Calculated properties

When Ag2BeSiS4 (space group I-4) (carriers: holes, per-atom: 0.1) is calculated with r2SCAN meta-GGA, the logarithmic mean energy of the phonons that couple with 0.1 holes per atom in r2SCAN is 12.9 meV.